DFT results

With r2SCAN+rVV10, we obtain for the band of the bend of OH bonded to Si (mixed with the rock of CH3 bonded to N; one mode per cell) at the reacting site after the step O-H* + Hf(NEtMe)4 → O-Hf(NEtMe)3* + HNEtMe on Si(100)-2×1 saturated with one OH and one H per dimer (OH groups aligned on one side of the row) (cell covering 1.2 square nanometres) (remark: the product may have lower forms) a wave number (harmonic) of 1091 1/cm and a harmonic frequency ω of the deuterated analog (D for H) of 784 1/cm. With r2SCAN+rVV10, we obtain for the band of the bend of OH bonded to Si (mixed with the motion of the slab's own bonds; Si-O stretch of OH bonded to Si; the higher in wavenumber of 2 such; 3 modes per cell) at the reacting site before the step O-H* + HfBr4 → O-HfBr3* + HBr on α-cristobalite SiO2(101) with 4.9 single silanols per nm² (1.6 nm² cell) (remark: such values missed their lab check in r2SCAN+rVV10) a harmonic vibrational frequency (intensity-weighted average) of 981 1/cm and a harmonic frequency ω of the deuterated analog (D for H) of 770 1/cm.